Simulation summary

We ran r2SCAN meta-GGA on Ba<sub>3</sub>Zn<sub>2</sub>As<sub>4</sub> (C2/m) (keeping the Ba<sub>3</sub>Zn<sub>2</sub>P<sub>4</sub> lattice) and found that its density of states within about 0.2 eV of the Fermi level is 0.079 states/eV per atom. When NbMoSeTe3 (P3m1) is calculated with MS2, the density of states within about 0.2 eV of the Fermi level is 0.565 states/eV per atom. When Cu2HfP2 (P-3m1) is calculated with HSE06 hybrid DFT, the density of states within about 0.2 eV of the Fermi level is 0.075 states/eV per atom. We ran DFT-LDA on MgW<sub>4</sub>AlC<sub>2</sub> (P-6m2) and found that its density of states within about 0.2 eV of the Fermi level is 0.540 states/eV per atom. When Ba<sub>3</sub>Si<sub>5</sub> (P-62m) (keeping the Sr<sub>3</sub>Si<sub>5</sub> lattice) is calculated with DFT-LDA, the density of states within about 0.2 eV of the Fermi level is 0.350 states/eV per atom. We ran MS0 on CaAuZn2 (R3m) and found that its density of states within about 0.2 eV of the Fermi level is 0.444 states/eV per atom and its mean Fermi velocity is 7.232 10⁵ m/s. When Bi2O2Te (I4/mmm) (-1.6% biaxial strain in the (001) plane) is calculated with TM, the density of states within about 0.2 eV of the Fermi level is 0.051 states/eV per atom, the energy relative to the unstrained cell is 6.077 meV/atom and the mean in-plane stress, positive in tension is -2.872 GPa. When V2SSeTe2 (R3m) (on the lattice of Zr2SSeTe2) is calculated with rVV10, the density of states within about 0.2 eV of the Fermi level is 0.563 states/eV per atom, the spin polarisation near the Fermi level is 80.88 % and the largest spin moment on one atom is 1.210 μB.